Calculated properties

crystal	symmetry	system	theory	remark	specific surface energy [J m⁻²]
SrAuP	I41md	(100) slab, 10.7 Å film	SG4	doubtful: it includes the strain energy of another functional's geometry	0.94
La5GaSe4	I4/m	(100) surface, 9.6 Å film	HISS	doubtful: it includes the strain energy of another functional's geometry	0.90
WP4	C2/c	(001) surface, 10.9 Å film	DFT (PBEsol)	-	1.16
TaNi3	P63/mmc	(10-10) slab, 8.8 Å film	EAM (force field)	doubtful: the cell's symmetry or starting geometry may have kept it from a lower structure	2.50
LiReO3	R3c	(11-20) surface, 10.1 Å film	HSE12	doubtful: it includes the strain energy of another functional's geometry	0.89
IrCu	P4/nmm	(110) slab, 7.7 Å film	PET-OMat-S (machine-learned potential)	-	2.40
Pd6SiSb2	P-62m	(10-10) slab, 6.0 Å film	DFT-LDA	doubtful: it includes the strain energy of another functional's geometry	1.25
Pd4Au3Sn	I4/mmm	(100) slab, 4.2 Å film	r²SCAN+D3(BJ)	doubtful: it includes the strain energy of another functional's geometry	1.61
SrNiCu2	R-3m	(11-20) surface, 4.1 Å film	DFT (PBEsol)	-	1.24
MoPd4	R-3m	(10-11) slab, 9.5 Å film	HSE03	doubtful: it includes the strain energy of another functional's geometry	1.75
Zr2TaFe	P4mm	(110) surface, 6.6 Å film	DFT-LDA	doubtful: it includes the strain energy of another functional's geometry	2.25
WFePt2	I4/mmm	(100) slab, 5.7 Å film	DFT (PBEsol)	-	2.93
LuIrAl	P-62m	(10-10) slab, 17.9 Å film	r²SCAN+SOC	doubtful: it includes the strain energy of another functional's geometry	1.77
Pd2AuSn4	C2/m	(110) slab, 11.2 Å film	r2SCAN meta-GGA	-	0.71
W5Ir4Ni	P4/mmm	(110) surface, 7.7 Å film	DFT (PBEsol)	-	3.67
Y6GeTe3Se2	C2/m	(010) slab, 18.6 Å film	SevenNet-0 (machine-learned potential)	-	0.59